orthorhombic bismuth tungstate in Pca2₁, #29
functional: DFT-r2SCAN
energy of cohesion: 5.11 eV atom⁻¹

L12 ThRh₃
functional: DFT-r2SCAN
energy of cohesion: 6.28 eV atom⁻¹